tetragonal Al2CuRu (P4/mmm) was studied in WC, where its E_f equals -0.50 eV per atom.